crystal, symmetry, case, method, remark, result
CdBe3Se4, No. 4, point defect As_Se, "r2SCAN+rVV10, against HSE06's band edges", -, acceptor level above the VBM 1.00 eV; depth ΔE of the deepest defect level from the closer of Ec and Ev 1.00 eV; acceptor PL peak energy 2.40 eV; classical capture barrier height in the configuration coordinate diagram 4.27 eV
Mg3P2, P42/nmc, Li on Mg's site, "r2SCAN, against HSE06's band edges", -, acceptor level above the VBM 0.62 eV; depth ΔE of the deepest defect level from the closer of Ec and Ev 0.62 eV; acceptor PL peak energy 1.16 eV; classical capture barrier height in the configuration coordinate diagram 1.01 eV
(NO2)SbF6, Cmmm, Si on N's site, "r2SCAN+rVV10, against HSE06's band edges", -, acceptor level above the VBM 4.75 eV; classical capture barrier height in the configuration coordinate diagram 2.39 eV; acceptor PL peak energy 3.48 eV
ordered Ga0.2Al0.8As0.6P0.4, No. 4, point defect Ge_As, "r2SCAN, against HSE06's band edges", -, acceptor level above the VBM 0.47 eV; depth ΔE of the deepest defect level from the closer of Ec and Ev 0.47 eV; acceptor PL peak energy 1.77 eV; classical capture barrier height in the configuration coordinate diagram 5.99 eV
GaTeI, No. 62, point defect Zn_Ga, "r2SCAN+rVV10, against HSE06's band edges", -, acceptor level above the VBM 0.60 eV; depth ΔE of the deepest defect level from the closer of Ec and Ev 0.60 eV; classical capture barrier height in the configuration coordinate diagram 0.91 eV
ScAs2I9, No. 1, point defect Ge_As, "r2SCAN+rVV10, against HSE06's band edges", -, acceptor level above the VBM 0.90 eV; depth ΔE of the deepest defect level from the closer of Ec and Ev 0.90 eV; acceptor PL peak energy 1.54 eV; classical capture barrier height in the configuration coordinate diagram 1.67 eV
Al2GeO5, C2/c, interstitial F, "r2SCAN, against HSE06's band edges", -, acceptor level above the VBM 2.67 eV; depth ΔE of the deepest defect level from the closer of Ec and Ev 2.67 eV
NaSr2Y2Ge2O8(AsO4), No. 142, point defect Ga_Ge, "r2SCAN, against HSE06's band edges", -, acceptor level above the VBM 1.72 eV; depth ΔE of the deepest defect level from the closer of Ec and Ev 1.72 eV
ordered SrTe0.5S0.5, No. 166, point defect Rb_Sr, "r2SCAN, against HSE06's band edges", -, acceptor level above the VBM 0.38 eV; depth ΔE of the deepest defect level from the closer of Ec and Ev 0.38 eV
Zn2Al2Se5, P21, As on Se's site, "r2SCAN, against HSE06's band edges", -, acceptor level above the VBM 0.51 eV; depth ΔE of the deepest defect level from the closer of Ec and Ev 0.51 eV; acceptor PL peak energy 2.02 eV; classical capture barrier height in the configuration coordinate diagram 2.59 eV
Zn2AlVN4, No. 7, point defect Ag_Zn, "r2SCAN, against HSE06's band edges", -, acceptor level above the VBM 1.13 eV; depth ΔE of the deepest defect level from the closer of Ec and Ev 1.13 eV; defect-related photoluminescence (PL) peak energy 2.02 eV; classical capture barrier height in the configuration coordinate diagram 3.46 eV
ZnBe3Se3S, No. 31, point defect Li_Be, "r2SCAN+rVV10, against HSE06's band edges", -, acceptor level above the VBM 0.58 eV; depth ΔE of the deepest defect level from the closer of Ec and Ev 0.58 eV; acceptor PL peak energy 3.14 eV; classical capture barrier height in the configuration coordinate diagram 11.46 eV
ordered Mg0.4Hg0.2Zn0.4S, No. 5, point defect P_S, "r2SCAN+rVV10, against HSE06's band edges", -, acceptor level above the VBM 1.26 eV; depth ΔE of the deepest defect level from the closer of Ec and Ev 1.26 eV; acceptor PL peak energy 1.30 eV; classical capture barrier height in the configuration coordinate diagram 0.92 eV
wurtzite AlAs, No. 186, point defect Ge_As, "r2SCAN+rVV10, against HSE06's band edges", -, acceptor level above the VBM 0.26 eV; depth ΔE of the deepest defect level from the closer of Ec and Ev 0.26 eV; acceptor PL peak energy 2.00 eV; classical capture barrier height in the configuration coordinate diagram 7.00 eV
LiAgBeSiS4, No. 82, point defect P_S, "r2SCAN, against HSE06's band edges", -, acceptor level above the VBM 1.55 eV; depth ΔE of the deepest defect level from the closer of Ec and Ev 1.55 eV; acceptor PL peak energy 1.89 eV; classical capture barrier height in the configuration coordinate diagram 2.53 eV
Cu2ZnSiTeSe3, Cm, Pd on Cu's site, "r2SCAN, against HSE06's band edges", -, acceptor level above the VBM 0.94 eV; depth ΔE of the deepest defect level from the closer of Ec and Ev 0.40 eV; defect-related photoluminescence (PL) peak energy 0.58 eV; classical capture barrier height in the configuration coordinate diagram 0.23 eV
BaSnSi5N8, No. 31, point defect B_Si, "r2SCAN, against HSE06's band edges", -, acceptor level above the VBM 0.72 eV; depth ΔE of the deepest defect level from the closer of Ec and Ev 0.72 eV
Cu2AlSi2As3Se2, No. 44, point defect H_i, a hydrogen-like model (on r2SCAN's band mass), a hydrogen-like estimate, acceptor level above the VBM 0.04 eV; depth ΔE of the deepest defect level from the closer of Ec and Ev 0.04 eV
Ag3ScSb2S6, R3, Pd on Ag's site, "r2SCAN+rVV10, against HSE06's band edges", -, acceptor level above the VBM 0.20 eV; depth ΔE of the deepest defect level from the closer of Ec and Ev 0.20 eV; acceptor PL peak energy 1.49 eV; classical capture barrier height in the configuration coordinate diagram 3.14 eV
ZnBeS2, No. 33, point defect Li_Be, "r2SCAN+rVV10, against HSE06's band edges", -, acceptor level above the VBM 0.49 eV; depth ΔE of the deepest defect level from the closer of Ec and Ev 0.49 eV
MgZn4TeO8, No. 96, point defect Li_Zn, "r2SCAN, against HSE06's band edges", -, acceptor level above the VBM 1.08 eV; depth ΔE of the deepest defect level from the closer of Ec and Ev 1.08 eV
ZnAlON, No. 14, point defect Be_Al, "r2SCAN, against HSE06's band edges", -, acceptor level above the VBM 1.60 eV; depth ΔE of the deepest defect level from the closer of Ec and Ev 1.60 eV
CsSbSe2, No. 2, point defect Sn_Sb, "r2SCAN+rVV10, against HSE06's band edges", -, acceptor level above the VBM 1.07 eV; depth ΔE of the deepest defect level from the closer of Ec and Ev 1.07 eV
Be2AsBr, No. 122, point defect Ge_As, "r2SCAN+rVV10, against HSE06's band edges", -, acceptor level above the VBM 1.49 eV; depth ΔE of the deepest defect level from the closer of Ec and Ev 1.48 eV; acceptor PL peak energy 0.97 eV; classical capture barrier height in the configuration coordinate diagram 0.45 eV
Cd3Sn2TeI4Br4, No. 164, point defect H_i, a hydrogen-like model (on r2SCAN+rVV10's band mass), a hydrogen-like estimate, acceptor level above the VBM 0.05 eV; depth ΔE of the deepest defect level from the closer of Ec and Ev 0.05 eV
MgIn2Se4, No. 82, point defect Cd_In, "r2SCAN+rVV10, against HSE06's band edges", -, acceptor level above the VBM 0.77 eV; depth ΔE of the deepest defect level from the closer of Ec and Ev 0.77 eV; acceptor PL peak energy 0.83 eV; classical capture barrier height in the configuration coordinate diagram 0.25 eV
Ga2S3, P-4m2, P on S's site, "r2SCAN+rVV10, against HSE06's band edges", -, acceptor level above the VBM 1.04 eV; depth ΔE of the deepest defect level from the closer of Ec and Ev 1.04 eV; defect-related photoluminescence (PL) peak energy 1.46 eV; classical capture barrier height in the configuration coordinate diagram 0.72 eV
SbAs2I9, P3, Ge on As's site, "r2SCAN+rVV10, against HSE06's band edges", -, acceptor level above the VBM 0.66 eV; depth ΔE of the deepest defect level from the closer of Ec and Ev 0.66 eV; acceptor PL peak energy 1.47 eV; classical capture barrier height in the configuration coordinate diagram 1.60 eV